First-principles data

## Sb2Br5Cl in P1, window: 150 450
HSE06+D3 results
Raman shift of the strongest line from 150 to 450 cm⁻¹ calculated with HSE06: 185 cm⁻¹
HSE06 Raman efficiency of the most intense line between 150 and 450 cm⁻¹: 6166.2 10⁻⁹ per cm and steradian
total Raman scattering efficiency in the 150–450 cm⁻¹ range (HSE06, LO modes excluded): 10928.4 10⁻⁹ per cm and steradian
Raman area ratio A_peak/A_total (strongest peak within 150–450 cm⁻¹ over full spectrum, HSE06): 40 %
HSE06 maximum zone-center phonon frequency without the non-analytical term correction: 359 cm⁻¹

## Na2ZnTiS4 in I-4, window: 150 450
DFT-HSE06 results
remark: with a line 74% as strong at 164 cm⁻¹
Raman shift of the strongest line from 150 to 450 cm⁻¹ calculated with HSE06: 397 cm⁻¹